- freestanding (100)-oriented Hf$_{0.5}$Zr$_{0.5}$O$_{2}$ thin film 6 cation layers thick, cut from the ferroelectric orthorhombic Pca2_1 phase, polarization parallel to c, Hf–Zr alternating plane stacking, 1 by 2 cell, uncovered surfaces, 2 Ga for Hf with 1 O vacancy per 51 Å² of cell area, dopants mid-slab: PBEsol on r2SCAN+rVV10 geometries (remark: not checked against measurements; the doped film is only metastable) E$_{sol}$(Ga) per Ga, β-Ga$_{2}$O$_{3}$ absorbed, monoclinic HfO$_{2}$ expelled 0.962 eV per Ga